Calculated properties

PBEsol gives randomly placed V atoms on W sites in W [Im-3m] (25.0 per 100 lattice sites) a typical nearest-neighbour V–V separation of 2.65 angstrom, a typical shortest V–W distance for each V atom of 2.65 angstrom and a typical nearest-neighbour W–W separation of 2.67 angstrom.